Simulation summary

compound, symmetry, case, theory, remark, surface energy [J/m2]
TiTaRu2, P4/mmm, "(110) surface, 6.5 Å film", DFT (r2SCAN), doubtful: it includes the strain energy of another functional's geometry, 2.46
BaCoNiAs2, I-4m2, "(100) surface, 8.1 Å film", DFT (PBE), -, 0.65